According to SevenNet-l3i5 (machine-learned potential), Cs4NbPtF12 (P-3m1) has a V/N of 21.9 Å³/atom. At the GGA-PBE level, BaCaMn2Bi4 (P4mm) (+1% biaxial strain in the (100) plane) (remark: not the ground state; doubtful) shows a density of states N(E) averaged over approximately EF ± 0.2 eV of 0.617 states/eV per atom.